DFT results

| formula | symmetry | case | functional | result |
|---|---|---|---|---|
| wurtzite BeSe | - | (11-20) biaxial strain, ε = +1.5% | PET-OMat-S (machine-learned potential) | E<sub>strain</sub> 4.244 meV atom⁻¹; average in-plane stress (σ<sub>xx</sub> + σ<sub>yy</sub>)/2 (tensile > 0) 2.562 GPa |
| MgZnSe<sub>2</sub> | R3m | (0001) biaxial strain, ε = -3% | DFT-PBEsol | E<sub>strain</sub> 14.85 meV atom⁻¹; average in-plane stress (σ<sub>xx</sub> + σ<sub>yy</sub>)/2 (tensile > 0) -3.303 GPa |
| InSbSeTe<sub>2</sub> | C2/m | +3% [010] uniaxial strain, lateral dimensions fixed | MACE-MPA-0+D3(BJ) (machine-learned potential) | E<sub>strain</sub> 4.947 meV atom⁻¹; σ (uniaxial, tension positive) 1.743 GPa |
| Mg2Hg3Se3Te2 | R3m | +3% biaxial strain in the (0001) plane | DFT (r2SCAN) | E<sub>strain</sub> 12.91 meV atom⁻¹; average in-plane stress (σ<sub>xx</sub> + σ<sub>yy</sub>)/2 (tensile > 0) 2.184 GPa |
| FrLuSe<sub>2</sub> | R-3m | (10-10) biaxial strain, ε = +1.6% | DFT-PBEsol | E<sub>strain</sub> 3.997 meV atom⁻¹; average in-plane stress (σ<sub>xx</sub> + σ<sub>yy</sub>)/2 (tensile > 0) 1.277 GPa |
| MgZnO2 | R3m | -0.5% biaxial strain in the (0001) plane | DFT-PBEsol | E<sub>strain</sub> 0.661 meV atom⁻¹; average in-plane stress (σ<sub>xx</sub> + σ<sub>yy</sub>)/2 (tensile > 0) -1.267 GPa |
| rutile GeO<sub>2</sub> | P4<sub>2</sub>/mnm | +5.4% shear deformation between [001] and [100] | AM05 | E<sub>strain</sub> 11.53 meV atom⁻¹; shear component of the stress tensor 6.932 GPa |
| Ba<sub>3</sub>V<sub>2</sub>O<sub>8</sub> | R-3m | biaxially strained by -1.5% in the (0001) plane, cell otherwise fixed | DFT-PBEsol | E<sub>strain</sub> 3.751 meV atom⁻¹; average in-plane stress (σ<sub>xx</sub> + σ<sub>yy</sub>)/2 (tensile > 0) -2.696 GPa |
| beta-BeO | - | (001) biaxial strain, ε = -1.2% | Tersoff (force field) | E<sub>strain</sub> 4.370 meV atom⁻¹; average in-plane stress (σ<sub>xx</sub> + σ<sub>yy</sub>)/2 (tensile > 0) -7.481 GPa |
| SnGe<sub>3</sub> | R3m | (0001) biaxial strain, ε = +1% | SevenNet-l3i5 (machine-learned potential) | E<sub>strain</sub> 1.285 meV atom⁻¹; average in-plane stress (σ<sub>xx</sub> + σ<sub>yy</sub>)/2 (tensile > 0) 0.772 GPa |
| LiY<sub>2</sub>AuO<sub>2</sub>Te<sub>2</sub> | P-4m2 | ε_[100] = +1.6%, uniaxial | DFT-PBEsol | E<sub>strain</sub> 1.717 meV atom⁻¹; σ (uniaxial, tension positive) 1.784 GPa |
| MgCdZn<sub>2</sub>S<sub>4</sub> | I-42m | ε_[110] = +1.5%, uniaxial | DFT (r2SCAN) | E<sub>strain</sub> 1.097 meV atom⁻¹; σ (uniaxial, tension positive) 1.075 GPa |